First-principles data

We ran DFT (LDA) on Cs2TeO4 [I4/mmm] (remark: doubtful: it relaxed to a cell whose proportions differ from the given one's by over 8%) and found that its formation enthalpy is -1.7 eV per atom. We ran DFT-HSE06 on HfRh2Al [Fm-3m] and found that its formation enthalpy is -1.2 eV per atom.